DFT results

compound; symmetry; system; theory; remark; result
C2H8MgN2O4S2; P21/c; at 8 GPa; vdW-DF3-opt2; -; calculated VBM–CBM gap 3.7 eV
Mg-Pt-Cd compound Mg3Pt2Cd2; R-3m; -; optPBE-vdW; -; cell volume per atom 20 Å3/atom
RbMgIrCl6; P312; -; PET-MAD-S 1.6 (machine-learned potential); -; incompressibility 21 GPa
Hf-Zr-Ru-Ni compound HfZrRuNi; P4mm; -; RPA@r2SCAN; doubtful: it includes the strain energy of another functional's geometry; ΔE_f -0.5 eV atom⁻¹